Computed values

With r2SCAN+U, we obtain for RbCrF4 (space group P4/mmm) a computed band gap of 3.16 eV.
With r2SCAN+rVV10, we obtain for B₂H₅Cl (space group P2₁) a computed band gap of 5.60 eV.
Calculations on FeGaF6 (space group R-3) with r2SCAN+U yield a computed band gap of 3.93 eV.
Calculations on Li4SiO4 (space group I-42m) with DFT-r2SCAN yield a computed band gap of 6.21 eV.